an extra Sn atom in hydrogenated amorphous silicon carbonitride (SiCN:H) with 21% H, charge +4, Fermi level at mid-gap, mean over cells' lowest sites | DD-PBE0 on r²SCAN geometries (remark: not checked against measurements; the glass is a bond-switching model; charge or spin leaves the guest in some cells; the guest binds to a flaw of the glass in some cells) | solution energy relative to an isolated Sn atom: 1.80 eV